Calculated properties

When a free-standing (101) slab of tetragonal (P42/nmc) HfO2 with 6 cation layers (indexed on a 3.6 × 3.6 × 5.2 Å cell, with 2 H2O taken up on each face, doped with 1 Ti for Hf per 45 Å² cell, dopants in the middle layers) is calculated with r²SCAN+rVV10 (remark: not checked against measurements), the mean effective coordination number (ECoN) of Ti is 4.8, the average bond length d_avg at the Ti site is 1.937 Å, the average atoms-in-molecules (AIM) charge on titanium is 2.33 e and the bond-vector change averaged over bonds far from the dopants is 0.06 Å.